Within LDA, AgAu3Cr2Pd2 (space group No. 69) (remark: doubtful: it includes the strain energy of another functional's geometry) is found to have a ΔE_mix vs. P4/mmm CrPdAu2 and P4/mmm CrPdAg2 of -9.910 meV atom⁻¹.